platinum gallium silicide (PtGaSi) (F-43m), V_Ga (q = 0), 48-atom supercell, elemental reference states
functional: PBEsol
remark: doubtful
formation energy E_f: 1.55 eV

Na2AgTlF6 (R3), neutral Tl-on-Ag antisite, 40-atom cell, from the pure elements
functional: PET-OMat-S (machine-learned potential)
formation energy E_f: -1.48 eV

Sr-Zn-Ga compound SrZn3Ga (I4mm), Zn_i (q = 0), 25-atom supercell, elemental reference states
functional: r2SCAN
formation energy E_f: 1.30 eV

Rh-Pt compound Rh3Pt (Pm-3m), V_Rh (q = 0), 32-atom simulation cell, Pt-rich chemical potentials
functional: HSE06
remark: doubtful: it includes the strain energy of another functional's geometry
formation energy E_f: 1.44 eV